Calculated properties

rev-vdW-DF2 run on BP (Fmm2), sheet, 2 layers finished: ⟨d_NN⟩ = 1.854 angstrom, vertical distance between the top and bottom atoms = 3.699 angstrom, mean interlayer distance = 3.699 angstrom
GGA-PBEsol run on MnP-type chromium phosphide (Pnma), (100) surface, 5.3 Å thick film (remark: doubtful) finished: ⟨d_NN⟩ = 2.298 angstrom, film thickness (nucleus to nucleus) = 4.424 angstrom, minimum nearest-neighbour distance = 2.237 angstrom